Within r²SCAN, Cu2GeTe3 [Imm2, no. 44] is found to have a computed E_gap of 0.0 eV.
Within r²SCAN, a MnFe6Al5(010) slab [Cmmm, no. 65] (film 6.0 angstroms in thickness) (remark: doubtful) is found to have a surface energy γ of 1.8 J m-2.
ordered GeSe0.5Te0.5 [P21/m, no. 11] was studied in GW (G₀W₀@r2SCAN), where its computed minimum vertical band gap equals 0.508 eV.
InSb3SeTe5 [R3m] was studied in r2SCAN+D3(BJ), where its lattice parameter along the a axis equals 4.223 Å and its unit-cell parameter c equals 60.59 Å.